Mn-substituted 4H-SiC (P63mc, 6.25% of C atoms replaced, dopant density 3.0×10²¹ cm⁻³), dopants neutral and periodically repeated, site with 4 Si nearest neighbours (hexagonal), cell held at the undoped r2SCAN lattice, Wyckoff site symmetry m, SOC off | LAK on r²SCAN geometries (remark: not checked against measurements; another form is close in energy, and other methods may prefer it) | computed mean energy of the lowest minority-spin impurity band in the gap (above the valence band edge): 0.23 eV | computed bottom of the lowest minority-spin impurity band in the gap (above the valence band edge): -0.20 eV | computed top of the lowest minority-spin impurity band in the gap (above the valence band edge): 0.50 eV | filling of the lowest minority-spin impurity band in the gap: 100 % | share on Mn of the lowest minority-spin impurity band in the gap: 49 % | share on Mn's neighbors of the lowest minority-spin impurity band in the gap: 22 %
Be-substituted 4H-SiC (P63mc, 2.78% of C atoms replaced, dopant density 1.3×10²¹ cm⁻³), charge-neutral periodic doping, quasicubic site bonded to 4 silicon atoms, cell fixed to the undoped r2SCAN lattice, dopant site symmetry 3m, no spin-orbit interaction | HSE06 on r²SCAN geometries (remark: not checked against measurements; another form is close in energy, and other methods may prefer it; the valence band edge is ill-defined) | computed mean energy of the lowest minority-spin impurity band in the gap (above the valence band edge): 1.16 eV | computed bottom of the lowest minority-spin impurity band in the gap (above the valence band edge): 1.08 eV | computed top of the lowest minority-spin impurity band in the gap (above the valence band edge): 1.46 eV | filling of the lowest minority-spin impurity band in the gap: 87 % | share on Be of the lowest minority-spin impurity band in the gap: 28 % | share on Be's neighbors of the lowest minority-spin impurity band in the gap: 35 %